At the DFT-PBEsol level, Cr3FeAl4 (P4/mmm) (remark: not the ground state) shows a magnetic moment of 1.06 μB/atom.

At the MS-B86bl level, C40 TiSi2 (P6222) shows a calculated band-gap energy of 0.00 eV. Experiment gives TiSi2 (face-centred orthorhombic, Fddd) a band gap of 0 eV (a metal, no gap).